Sc8Ge3Se4S [No. 166] was studied in r2SCAN, where its states at the Fermi level per eV per atom of its element (Sc 3d) equals 0.42, its states at the Fermi level per eV per atom of its element (Ge 4s) equals 0.001, its states at the Fermi level per eV per atom of its element (Ge 4p) equals 0.077, its states at the Fermi level per eV per atom of its element (Se 4p) equals 0.046 and its states at the Fermi level per eV per atom of its element (S 3p) equals 0.035.
Within r2SCAN, Sr3Pd4Sn2 [No. 12] is found to have a states at the Fermi level per eV per atom of its element (Sr 4d) of 0.39, a states at the Fermi level per eV per atom of its element (Pd 4d) of 0.29, a states at the Fermi level per eV per atom of its element (Sn 5s) of 0.038 and a states at the Fermi level per eV per atom of its element (Sn 5p) of 0.93.